First-principles data

compound; symmetry; case; method; remark; result
α-germanium; -; substitutional sulfur atom (SGe), defect charge +2, concentration 1e20 cm⁻³, carrier-phonon scattering not included; HSE06 (partly with r²SCAN force constants) + T-matrix and Boltzmann transport; "the same calculation in r2SCAN missed its lab check on dopants that give free carriers; from a small supercell, whose images affect the defect strongly"; "loss of lattice thermal conductivity (LTC) at 300 K 24 %; increase in thermal resistivity at 300 K 4.7 m K/kW"
amorphous Ga-Zn-O with Ga:Zn = 1:5; -; "Zn atom (neighbours O at 1.89, 1.92, 1.97 and 2.03 Å; nearest metal Zn at 2.81 Å), quenched, defect-free, sample ID 3"; HSE06 ΔSCF on r²SCAN geometries; "not checked against measurements; a learned potential made the glass"; Zn 2p core-level shift (CLS) from the mean Zn binding energy in the pristine film -0.70 eV
wurtzite gallium nitride; -; hydrogen-nitrogen pair (H_{i}–N_{i}), total magnetization (μB): 1 for q = +1, 0 for q = 0; HSE; such energies were too low in their lab check; "vertical luminescence energy for conduction-band electron capture, initial defect charge +1 0.67 eV; vertical photoionization energy for electron emission from charge state 0 2.45 eV; vertical photoluminescence energy for hole capture at charge 0 0.76 eV; vertical photoionization energy for hole emission from charge state +1 2.55 eV"
gaseous Rh(O)H; -; name: hydridooxorhodium; binary-encounter-Bethe (BEB) theory on G0W0 levels//ωB97X-D3(BJ); not checked against measurements; "total EI cross section (10 eV) 0.0908 Å²; total EI cross section (12 eV) 0.582 Å²; total EI cross section (15 eV) 1.64 Å²; total EI cross section (20 eV) 3.47 Å²; total EI cross section (30 eV) 5.77 Å²; total EI cross section (50 eV) 7.66 Å²"
C replacing O near the amorphous SiO2/amorphous InGaZnO4 interface (structural model 2); -; d_int = 6.6 Å (in a-InGaZnO4, from interface #1); r²SCAN; "one site in one model; shallow levels aren't counted; includes a wider rearrangement of the stack"; most stable charge state over the full EF range of the a-InGaZnO4 bandgap 6 e
fluorinated α-Al2O3(0001), with 10.2 F per nm²; -; reaction Al* + 3 F* + 2 CH3SH(g) → Al vacancy + AlF(SCH3)2(g) + 2 HF(g) at a top Al atom (originally bonded to 3 F and 3 O), in a rebuilt form of the surface, 1.37 nm² cell; HSE06-D3(BJ)//r²SCAN+rVV10; "r2SCAN+rVV10 missed its lab check on which materials etch; the surface has many rebuilt forms, and lower ones may exist"; overall reaction energy, normalized per atom removed 5.86 eV
conversion of surface-bound Al(CH3)3Cl and Rh(CO)2 into surface-bound Al(CH3)2Cl and Rh(CH3)(CO)2 on Rh(100); -; -; harmonic transition-state theory on r²SCAN+rVV10//rev-vdW-DF2; "the same calculation in rev-vdW-DF2 missed its lab check on barriers; the path may rise further; only an estimate, as no saddle converged; further bonds break past the saddle"; common logarithm of the rate constant of the back reaction in s⁻¹ per site, at 300 °C and unit coverages -1.8
reaction Al(iPr-amd)Cl* → Al(iPr-amd)* + Cl* on Al-terminated NiAl(100); -; iPr-amd: N,N'-diisopropylacetamidinate; r²SCAN+rVV10//rev-vdW-DF2; this method puts whole depositions too far uphill; energy change of the surface reaction, each species adsorbed on its own 0.07 eV
Ni3Al; Pm-3m; He migration by the interstitial mechanism; r²SCAN; "not checked against measurements; run without spin, though r2SCAN would give the crystal moments"; "activation barrier for 3D migration neglecting zero-point vibrational energy 0.69 eV; Em (3D diffusion, with ZPE) 0.70 eV"
gas-phase reaction W(NH2)3Cl2 + NH3 → W(NH2)4Cl + HCl; -; -; ωB97M-V//ωB97X-D3(BJ); "this method missed its lab check on transition metals' reaction enthalpies; strong spin-orbit coupling is left out"; "enthalpy of reaction at 298 K 50.2 kJ mol⁻¹; ΔG of reaction at 100 °C and 1 bar 50.2 kJ mol⁻¹; ΔG of reaction at 200 °C and 1 bar 49.7 kJ mol⁻¹; ΔG of reaction at 300 °C and 1 bar 49.0 kJ mol⁻¹; ΔG of reaction at 400 °C and 1 bar 48.0 kJ mol⁻¹"
initially clean Ru(0001) surface with O at a coverage of 5.3 × 10¹⁴ cm⁻²; -; recoil ejection of Ru from the surface, single MD trajectory, 11.19 eV outward normal recoil of Ru (9 Ru-Ru, 2 Ru-O surface bonds, depth 1.21 Å below the top atom), cell area 0.76 nm², 0 K; r²SCAN molecular dynamics; -; "outward normal displacement of Ru at t = 111.2 fs 3.52 Å; outward normal displacement of Ru at t = 144.2 fs 4.03 Å; outward normal displacement of Ru at t = 186.2 fs 4.52 Å"
c-silicon; -; aluminum–vacancy pair (AlSi–VSi), ground-state structure at each charge state q; HSE; "the spin is unsure; it may have changed its form"; formation energy relative to the unstrained crystal at +2% biaxial strain in the (001) plane, most stable orientation, defect charge -1, Fermi energy at the valence band edge 8 meV
Li-substituted ZnSe (F-43m, 3.12% Li occupancy on the Zn site, 6.9×10²⁰ cm⁻³); -; without spin-orbit coupling, periodic arrangement of neutral dopant atoms, undoped bulk r2SCAN cell dimensions; r²SCAN; the same calculation in HSE06 missed its lab check; "increase in the optical absorption threshold energy 0.326 eV; m*h,opt 0.719 m_e; bare plasma frequency ωp 1.15 eV"
cubic Y2O3; Ia-3; N on O's site next to Si on Y's site, charge +3, spin 1/2, on the Y site with 6 O at a mean 2.28 Å, about C1 symmetry, nucleus: O with 3 Y at 2.17 to 2.19 Å, 2.99 Å from the atom with the most spin; r²SCAN on HSE06 geometries; in a test radical the isotropic part was over 25% off the all-electron value; "¹⁷O isotropic hyperfine coupling constant -8.24 MHz; A_dip(¹⁷O) (A∥ = A_iso + 2A_dip) -5.01 MHz"
Hf(NMe2)4 adsorbed on hydroxylated monoclinic ZrO2(-111), with 2.3 terminal OH, 2.3 bridging OH and 2.3 H2O per nm²; -; 0.75 intact molecules per nm²; ωB97M-V//r²SCAN+rVV10; "not checked against measurements; partly dissociated, with a bond stretched by over 18%; at best metastable, as a reacted form is lower in r2SCAN+rVV10; a bond of the surface opens"; Ead (negative values indicate attraction to the surface) -2.06 eV
the reaction SiHI* → SiH* + I* on Si-terminated Mo5Si3(110); -; -; rev-vdW-DF2; not checked against measurements; energy change of the surface reaction, each species adsorbed on its own -0.65 eV
ligand-exchange equilibrium [WO3(OH)]⁻ + C4H6O5 ⇌ [WO2(C4H4O5)(OH)]⁻ + H2O in water; -; ligand, in any protonation state: L-malate; PBE0-D3(BJ)/SMD//B3LYP-D4 with no outer waters; not checked against measurements, and ωB97M-V/SMD's mean absolute error on binding constants is 9.3 log units; logarithm of the equilibrium constant (log_10 K) at 25 °C 6.8
4H-SiC; P63mc; Ru on Si's site, 4H polytype, hexagonal (h) Si site, charge +1, 1 unpaired electron, no free-carrier scattering, averaged over directions; PBEsol (partly with r²SCAN force constants) + T-matrix and Boltzmann transport; "the same calculation in r2SCAN missed its lab check on dopants that give free carriers; the defect's scattering is probably a little low; leaves out scattering by the defect's spin or reorientation; rough, as it's largely extrapolated to long waves; rough, as its electronic state depends on the k-points; the force constants are rough; sensitive to a small gap between the defect's levels"; lattice part of the thermal conductivity at 300 K with 1 × 10²¹ defects per cm³ 56.2 W/mK
AlN(0001) with 75% OH and 25% H2O on the top-layer Al sites; -; "Cl atom (bonded to Si; accepting 2 H bonds from O; one of 2 alike) of intact adsorbed SiH2Cl2, 1.00 nm⁻² coverage"; r²SCAN ΔSCF on r²SCAN+rVV10 geometries; "its lab check passed, but had no case like this; the slab has an unscreened polarization field; the surface is metastable, as it has a lower form; the slab's own field lowers the top's lines by roughly 0.55 eV against the substrate's; at best metastable, as a reacted form is lower; a bond of the surface opens"; Cl 2p3/2 core-level binding energy (CLBE, from the surface's pre-adsorption vacuum level, aligned to one measured peak) 203.18 eV
β-Si3N4; P63/m; Hf on Si's site next to Mg on Si's site, net spin 1 μB at charge -1 and 0 μB at charge -2; HSE; "from an extrapolated curve; such barriers missed their lab check, and real ones can be far lower"; classical activation energy for hole capture at charge -2, from the CC diagram 0.26 eV
Ru(PF3)2 adsorbed on Ru/Si-terminated CsCl-type RuSi(110) precovered with 14.4 Si per nm²; -; 0.97 nm² cell; rev-vdW-DF2; "the surface itself rearranges; the layer rearranges into a higher form than its reference, and a lower one may exist"; "smallest bond length between Ru of the adsorbate and Si of the surface 2.33 Å; internal Ru-P bond length of the adsorbate 2.24 Å; d_max(F-P) within the adsorbate 1.59 Å"
(0001)-oriented wurtzite Ga0.67Sc0.33N between short-circuited ruthenium-terminated RuAl(001) electrodes; -; 8 cation layers, ordered alloy with the minority cation in zigzag chains, CsCl-structure RuAl electrodes strained to the film's in-plane lattice, single domain; LDA on r²SCAN+rVV10 geometries; "the same calculation in r2SCAN+rVV10 missed its lab check; an interface reacted; includes any change in the interface's bonding"; electron barrier change ΔΦn upon polarization switching (away from the electrode minus toward it) 0.52 eV
cubic boron arsenide; F-43m, No. 216; interstitial germanium atom (Ge_{i}), lowest-energy structure on the migration pathway; r²SCAN; not checked against measurements; "lowest principal elastic dipole moment at charge 0 (positive sign: defect expands the lattice) 18.1 eV; middle principal value of the elastic dipole tensor Pij at q = 0 (positive = expands the crystal) 22.9 eV; largest eigenvalue of the defect force-dipole tensor at charge 0 (positive when the defect expands the lattice) 41.4 eV"
Hf–O cleavage reaction Hf(OSiH3)2(OH)–OSiH3 + H2O2 in water (hafnium silicate cluster model, O–O bond unbroken); -; with 3 extra explicit water molecules and 1 M etchant, route where the new group first attaches to the metal; ωB97M-V/C-PCM//B3LYP-D4; "this method missed its lab check; includes the metal's uptake of water; the metal may hold too few waters; forms with a further bridge, which can be much lower, were left out"; G_rel of the product complex (25 °C, reference: infinitely separated reactants) -37.1 kJ mol⁻¹
free-standing HfO2 slab (parent phase: polar orthorhombic Pca21, orientation: (101), cation layers: 8); -; top and bottom surfaces each with 3 adsorbed H2O per 36 Å² cell, polar direction c; PBEsol on r²SCAN+rVV10 geometries; "not checked against measurements; it may have no barrier to the lower form; sensitive to the arrangement of H; only metastable"; E_vac at the face with positive polarisation charge referenced to E_vac at the face with negative polarisation charge -2.59 eV
monoclinic (P21/c) Hf0.5Zr0.5O2 with Ca on 3.12% of the cation sites and W on 3.12% of the cation sites; -; stress-free, one quasi-random Hf15Zr15CaWO64 cell; HSE06 on r²SCAN+rVV10 geometries; not checked against measurements; energy relative to the polar o-phase (Pca2_1) -57.3 meV per formula unit
amorphous In-Ga-Zn oxide (In:Ga:Zn = 3:2:1); -; "O atom (bonded to 1 In and 2 Ga; 2.87 Å from the defect) at an O vacancy (charge 0; the missing O was bonded to 1 In and 2 Ga; nearest metals Ga at 1.5 Å, In at 1.9 Å, Ga at 2.2 Å, Ga at 3.4 Å and Ga at 3.5 Å)"; HSE06 on r²SCAN geometries; "such values missed their lab check; a learned potential made the glass"; electric quadrupole coupling constant C_Q of the O-17 nucleus 5.82 MHz
Te on S's site beside a vacancy of S across the layer in free-standing monolayer 2H-WS2; -; -; rev-vdW-DF2; not checked against measurements; pairing energy (neutral defects, energy cost of separating the pair) -0.10 eV
neutral loss of CO on electron ionization of gaseous LaCl3(CO) (products: LaCl3⁺ + CO + 2 e⁻); -; -; r²SCAN-D4//ωB97X-D3(BJ); not checked against measurements; thermochemical threshold at 0 K 10.35 eV
cubic Nb (niobium); Im-3m, No. 229; vacancy-mediated iridium diffusion, substituting for Nb, as a complex with a vacant Nb site; r²SCAN; this method missed its lab check on differences between solutes; "Q with thermal equilibrium vacancies 4.52 eV; Q at fixed vacancy concentration 1.73 eV"
amorphous InGaZnO4 (cooled at 270 K/ps); -; "Ga atom (bonded to 5 O; 3.55 Å from the defect) at interstitial H (charge +1; as a hydroxyl; nearest metals Ga at 2.4 Å, Zn at 2.5 Å, Ga at 3.2 Å, Ga at 3.3 Å and In at 3.4 Å)"; HSE06 on r²SCAN geometries; "such values missed their lab check; a learned potential made the glass"; C_Q(⁷¹Ga) 11.8 MHz
Hf(NH3)Cp2 adsorbed on Hf/N-terminated HfN(100); -; -; optB88-vdW//rev-vdW-DF2; "the same calculation in rev-vdW-DF2 missed its lab check; some starts fell apart, so it may be short-lived"; ΔE_form (ref. Hf(s), CH4(g), NH3(g), H2(g)) 7.96 eV